With LDA, we obtain for La/H co-doped Hf0.5Zr0.5O2 (antipolar o-phase, Pbca, 6.25% La on cation sites, 3.12% H on anion sites) (no applied stress, one SQS realization with cell contents Hf15Zr15La2O62H2) (remark: not checked against measurements) a calculated bandgap energy (counting any defect levels) of 3.77 eV.
With HSE06 ΔSCF on r2SCAN geometries, we obtain for As on Si's site next to Ga on Si's site in 4H-SiC (P63mc) (4H polytype, charge 0, on the Si site with 4 C at 1.88 to 1.89 Å and the Si site with 4 C at 1.89 to 1.90 Å, atom: Ga with 4 C at 1.99 to 2.01 Å, part of the defect) (remark: such values missed their lab check, which had only other elements) a Ga 2p BE shift referenced to the gallium-on-silicon defect with charge -1 of 0.44 eV.
With r2SCAN, we obtain for the 102 O atoms in amorphous Ga-Zn-O with Ga:Zn = 5:1 (sample 8, generated by quenching, no defect introduced) (remark: such values missed their lab check; a learned potential made the glass) a mean abs(C_Q) of O-17 over all sites of 4.83 MHz, an average magnitude of C_Q(¹⁷O) for the 84 O atoms bonded to 3 metals of 5.21 MHz and an average magnitude of C_Q(¹⁷O) for the 16 O atoms bonded to 4 metals of 2.81 MHz.
With LAK on r2SCAN geometries, we obtain for a Ga atom (bonded to 4 O; 3.98 Å from the defect) at an O vacancy holding two H (charge +2; as one H on metal and a hydroxyl; the missing O was bonded to 1 Ga and 2 Zn; nearest metals Ga at 1.7 Å, Zn at 2.1 Å, Zn at 2.1 Å, Zn at 2.9 Å and Zn at 3.8 Å) in amorphous Ga-Zn-O with Ga:Zn = 1:1 (remark: such values missed their lab check; a learned potential made the glass) a ⁷¹Ga quadrupolar coupling constant C_Q of 13.8 MHz.
Calculations on the reaction As-Se + H2 → As-H + H-Se of one molecule with one As-Se bond in a-As2Se3 (at one 2.46 Å bond picked as typical, with the attacked As bonded to 3 Se, and the leaving Se to 1 Se and 1 As at an angle of 108° to the bond) with r2SCAN+rVV10 (remark: a learned potential made the glass) yield a zero-point vibrational energy correction for the pre-reactive complex with respect to the separated molecule and glass of 0.11 eV and a ΔE_ZPE for the reaction (starting from the free gas and the empty glass) of 0.14 eV.
With CCSD(T) with measured sublimation enthalpies, we obtain for the reaction Ru(EtCp)2(g) + 31/2 O2(g) → Ru(s) + 14 CO2(g) + 6 H2(g) + 3 H2O(g) a change in enthalpy on reaction, ΔH, at 298 K of -65.18 eV.
Calculations on an O atom (bonded to 2 In and 1 Ga; 3.25 Å from the defect) at interstitial H (charge -1; as a hydroxyl; nearest metals Ga at 2.5 Å, In at 2.6 Å, Ga at 2.8 Å, In at 2.9 Å and Ga at 2.9 Å) in amorphous In-Ga oxide (In:Ga = 1:2) with r2SCAN (remark: not checked against measurements; a learned potential made the glass; metals trap two of the electrons, and in HSE06 such forms are almost never as stable as charge +1; includes a lasting rearrangement of the glass; without the cell's charged background, about 0.2 eV higher per unit of positive charge; with the core hole its sign may differ) yield an initial-state O 1s core-level shift (CLS) from the mean O binding energy in the defect-free film of -0.17 eV and a change in the atom's initial-state O 1s binding energy on introducing the defect of -0.23 eV.
Calculations on a layer of O atoms adsorbed on the (0001) surface of Ti5Si3 terminated by Si and Ti (O at a coverage of 10.4 × 10¹⁸ atoms m⁻²) with RPBE on rescaled rev-vdW-DF2 geometries (remark: the same calculation in rev-vdW-DF2 missed its lab check on pure metals; metastable, as a structure with one of the layer's atoms under the surface lies lower) yield an integral adsorption energy per O atom relative to gaseous H2O − H2, negative if exothermic of -1.27 eV.
Calculations on the gas-phase protolysis Cu(iPr-amd) + (CH3)2NNH2 → Cu(CH3N(CH3)NH) + HiPr-amd (HiPr-amd: N,N'-diisopropylacetamidine, iPr-amd: N,N'-diisopropylacetamidinate) with ωB97X-D3(BJ) yield a change in entropy from reactants to products at 298 K and 1 bar of 10.6 J/(mol K) and a reaction zero-point energy change ΔE_ZPE of 0.7 kJ mol⁻¹.
With r2SCAN molecular dynamics, we obtain for one impact of a neutral 25 eV Ar atom on initially bare monoclinic HfO2(-111), after adding 10.7 HF per nm² (at normal incidence, lateral offsets 1.26 Å from H (0.3 Å down from the top) and 1.79 Å from F (0.2 Å down from the top), surface at 0 K, at F_max on the projectile) (remark: one trajectory, not a mean) a force experienced by the projectile of 19.2 eV/Å, a projectile–F nearest-neighbor distance of 1.69 Å and a projectile depth d below the host's uppermost atom (d < 0 above it) of 0.88 Å.
With ωB97M-V/SMD//B3LYP-D4, we obtain for the second intermediate in the aqueous cleavage of the Si-As bond of SiH2(OH)-AsH2 (a cluster model of arsenic-doped silicon) by F⁻ with NH4⁺ (3 further explicit waters, etchant at 1 mol/L, its parts already together, associative path; at this point: with the bond broken and a new group on the center) an intrinsic atomic orbital (IAO) charge on the Si center of 1.43 e, an IAO partial charge of the leaving arsenic atom of -0.60 e and a new-bond Si–F Wiberg index of 0.58.
Calculations on a Si dangling bond (backed by two Si and one O) with added CH3 near the interface of SiO2 on Si0.75Ge0.25(001) strained to Si (in the Si0.75Ge0.25, 0.8 Å away from interface 2) with HISS (remark: one site in one model; the site was built around H, so may be tight; a lower structure may be missing; its depth differs with its charge; not checked against measurements) yield a passivation reaction energy (negative if exothermic) exchanging atoms with graphite and H2 molecules (Fermi level at mid-gap of Si0.75Ge0.25) of -0.78 eV and a defect passivation reaction energy from CH4 evolving 1/2 H2, exothermic negative, EF at midgap of Si0.75Ge0.25 of 0.67 eV.